Calculated properties

Within RPBE//rev-vdW-DF2, the SiHCl3* → SiHCl2* + Cl* step on IrSi(011) with Si termination, axes b < a < c, and 5.1 F per nm² preadsorbed (simulation cell of 1.57 nm² in the surface plane) (remark: the saddle has no imaginary mode on a rigid slab; the saddle is mainly another motion than the bond's breaking; the reactant is unbound in this method, so this means little) is found to have a forward activation barrier from the adsorbed reactant of 1.61 eV.

Within r2SCAN+rVV10//rev-vdW-DF2, AlH(CH3)2(ads) → Al(CH3)2(ads) + H(ads) on Al-terminated RuAl(100) at a Cp precoverage of 3.1 nm⁻² (simulation cell of 1.61 nm² in the surface plane) (remark: this method puts whole depositions too far uphill; an adsorbed state may be short-lived) is found to have a ΔE of reaction with adsorbates at infinite separation of -0.02 eV.

a near-interface hydrogen interstitial in SiO2/4H-SiC(11-20) (z = 1.8 Å into a-SiO2 (z = 0 at interface 1), nearest bonded atoms 1 O at q = +1 and 1 O at q = -1) was studied in HSE06 (remark: one site in one model; a metastable level; its rebonding leaves an atom further out short of a bond; the defect moves or rebonds away from this site; the H stays a proton, with its electrons on the stack's own atoms; its depth differs with its charge; this method missed its lab check), where its +1/0 CTL referenced to the 4H-SiC VBM equals 2.24 eV, its ε(+1/0) relative to the conduction band minimum of 4H-SiC, measured downward equals 0.90 eV, its (+1/0) charge transition level above the VBM of amorphous SiO2 equals 4.61 eV and its CTL (+1/0) depth below the a-SiO2 CBM equals 2.87 eV.

Within r2SCAN, interstitial H near the Ge(001)/Al2O3 interface (0.5 Å into the amorphous Al2O3 from interface 2, the lower (001) face of Ge against Al2O3, bonded to 1 O at charge +1, bonded to 1 O at charge -1) (remark: one site in one model; one charge is only metastable; the H stays a proton, with its electrons on the stack's own atoms; not converged with the cell's size; the same calculation in HSE06 missed its lab check) is found to have an ε(+1/-1) − E_VBM, Ge of 0.41 eV and an ε(0/-1) − E_VBM, Ge of -0.63 eV.

Within LDA, antipolar orthorhombic (Pbca) ZrO2 with Lu on 6.25% of the cation sites and compensating vacancies on 1.56% of the O sites (clamped to the polar phase's (001) plane at 0% biaxial strain, in its own lowest orientation, one quasi-random Zr30Lu2O63 cell) (remark: not checked against measurements) is found to have a pseudocubic lattice parameter, shortest axis of 5.007 angstrom, a median of the three pseudocubic lattice parameters of 5.026 angstrom and a longest edge of the pseudocubic cell of 5.215 angstrom.

the reaction cyclo[CCHCHCHCHCH]* → cyclo[CCCHCHCHCH]* + H* on Ru/Si-terminated CsCl-type RuSi(110) precovered with 12.3 Si per nm² (simulation cell of 0.97 nm² in the surface plane) was studied in optB88-vdW//rev-vdW-DF2 (remark: the same calculation in rev-vdW-DF2 missed its lab check on clean surfaces' barriers; the barrier may be too high, as the path starts above the reactants' lowest state; the surface itself rearranges), where its reverse reaction barrier with respect to separately adsorbed products equals 1.34 eV and its change in apparent activation energy relative to the clean surface, both measured from the gas phase equals -0.01 eV.

Within a mean-field microkinetic model on r2SCAN+rVV10//rev-vdW-DF2 (worse than guessing on published processes), thermal ALD of Ti5Si3 on Si/Ti-terminated Ti5Si3(0001) from Ti(CH3)2Cp2, then SiH2I2 (doses: 10 Pa for 2 s then 100 Pa for 10 s, with 5 s purges) (remark: this model missed its lab check; the model has no sink for the precursor's carbon, so any that stays limits growth; no growth of Ti5Si3, with solid SiC favoured; that may be false, as this functional puts deposition too far uphill) is found to have a net Si loading per cycle at T = 300 °C of 0.00 atoms/nm², a net Ti loading per cycle at T = 300 °C of 0.00 atoms/nm², a net Si loading per cycle at T = 400 °C of 0.00 atoms/nm² and a net Ti loading per cycle at T = 400 °C of 0.00 atoms/nm².

Within r2SCAN, an In atom (bonded to 7 O; 3.93 Å from the defect) at an O vacancy (charge 0; the missing O was bonded to 3 In and 1 Zn; nearest metals In at 1.8 Å, Zn at 2.1 Å, In at 2.3 Å, In at 2.3 Å and Ga at 3.3 Å) in amorphous In-Ga-Zn-O (In:Ga:Zn = 2:1:1) (remark: not checked against measurements; a learned potential made the glass; with the core hole its sign may differ) is found to have an initial-state chemical shift of the In 1s binding energy from its mean in the defect-free film of 0.31 eV and an initial-state contribution to the In 1s binding energy shift, referenced to the same atom with no defect present of 0.17 eV.